DFT results

DFT-HSE06 predicts that O_i near the a-Al2O3/a-InGaZn4O7 interface (0.3 Å inside a-Al2O3 from interface 2, Al coordination number 3 (q = 0) and 3 (q = -2)) (remark: one site in one model; shallow levels aren't counted; the defect moves or rebonds away from this site) has a lowest-formation-energy charge state with the Fermi level at the valence band edge of amorphous InGaZn4O7 of 0.00 e and a q at EF = E_CBM of amorphous InGaZn4O7 of -2 e.
rev-vdW-DF2 gives Cu(hfac) adsorbed on Al/Cu-terminated θ-CuAl2(101) (hfac: hexafluoroacetylacetonate) a longest carbon-carbon bond length in the adsorbate of 1.53 Å and a r_max(C–F), adsorbate-internal bonds of 1.38 Å.
DFT-r2SCAN gives an O atom (bonded to 4 Zn; 3.28 Å from the defect) at interstitial H (charge -1; as a hydroxyl; nearest metals Zn at 2.5 Å, Zn at 2.5 Å, Zn at 2.6 Å, Zn at 2.6 Å and Zn at 2.9 Å) in amorphous ternary oxide containing gallium and zinc in a mole ratio of 1 to 5 (remark: such values missed their lab check; a learned potential made the glass; it may ionize in a larger cell; metals trap two of the electrons, and in HSE06 such forms are almost never as stable as charge +1; includes a lasting rearrangement of the glass) a nuclear quadrupole coupling constant C_Q of ¹⁷O of 1.52 MHz and an asymmetry parameter of the nuclear quadrupole interaction of 0.53.
rev-vdW-DF2//r2SCAN+rVV10 gives the reaction SiH2Cl2(g) + H* → SiH2Cl* + HCl(g) (exchange with a surface group; the molecule's Cl atom bonds to the surface group's H atom, and the rest of the molecule stays on the surface) at a surface Ga atom on hydrogen-covered GaN(0001) (0.75 ML H coverage, 1.05 nm² surface cell) (remark: not checked against measurements) an adsorption energy before reaction, E(adsorbed) − E(separated) of -0.60 eV, a reaction energy ΔE, separated reactants → separated products of 0.67 eV, a reaction energy from separated reactants to adsorbed products, before desorption of -0.10 eV and an energy cost of desorbing the gaseous product from the surface of 0.77 eV.
r2SCAN+rVV10//rev-vdW-DF2 predicts that an adlayer of CN on the Al termination of Ni2Al3(10-11) (lateral cell area: 1.21 nm²) (remark: not checked against measurements) has an adlayer formation energy per adsorbate at 0.8 nm⁻², from CH4(g), NH3(g) and H2(g) of 1.95 eV, an adlayer formation energy per adsorbate at 4.1 nm⁻², from CH4(g), NH3(g) and H2(g) of 2.14 eV, an adlayer formation energy per adsorbate at 5.8 nm⁻², from CH4(g), NH3(g) and H2(g) of 2.27 eV and an adlayer formation energy per adsorbate at 8.3 nm⁻², from CH4(g), NH3(g) and H2(g) of 2.57 eV.
rev-vdW-DF2 predicts that N2H4 adsorbed on Ir(211) precovered with 1.6 hfac per nm² (1.82 nm² cell, hfac: hexafluoroacetylacetonate) (remark: this method missed its lab check on clean surfaces) has an adsorption energy, with more negative values meaning stronger binding of -2.77 eV.
LAK with a full core hole on r2SCAN geometries predicts that an O atom (neighbours Zn at 1.88 Å (which has 4 O), Zn at 2.01 Å (5 O), In at 2.12 Å (6 O); 2.95 Å from the defect) at an O vacancy (charge +2; the missing O was bonded to 2 In and 1 Zn; nearest metals In at 2.1 Å, Zn at 2.4 Å, In at 3.0 Å, Zn at 3.0 Å and In at 3.2 Å) in amorphous ternary oxide containing indium and zinc in a mole ratio of 2 to 1 (1 eV line broadening, absolute energy scale set by the measured peak of ZnO) (remark: not checked against measurements; a learned potential made the glass; includes a lasting rearrangement of the glass) has a maximum cross-section σ_max of the 1st of 3 O K-edge absorption peaks of 0.94 Mb, an O K-edge XAS peak cross-section (peak 2 of 3) of 0.50 Mb and an O K-edge NEXAFS cross section at the 3rd of 3 maxima of 0.48 Mb.
HSE06 on r2SCAN geometries gives S-doped BAs (F-43m, 5.7×10²⁰ cm⁻³, 1.56% of As sites substituted) (without spin-orbit coupling, periodic arrangement of neutral dopant atoms, undoped bulk r2SCAN cell dimensions) (remark: this method missed its lab check) a theoretical Eg(charged) − Eg(neutral) for the undoped host with as many extra electrons in jellium of -0.019 eV, an electron effective mass from the plasma frequency (undoped host in jellium, same n) of 0.323 m₀ and an unscreened plasma energy ħω_p of the undoped host at the same electron density in jellium of 1.56 eV.